{"formula": "α-sodium metavanadate (110)", "sg": "C2/c", "case": "13.8 Å thick", "xc": "r2SCAN+D3(BJ)", "E_vac − E_VBM [eV]": 7.22}
{"formula": "ZnIn4P4S (11-20)", "sg": "R3m", "case": "6.2 Å thick", "xc": "HSE12s", "E_vac − E_VBM [eV]": 5.69}